- C4H12O14P2Zn in P-1, no. 2: r2SCAN+rVV10 splitting of the top two valence bands 0.19 eV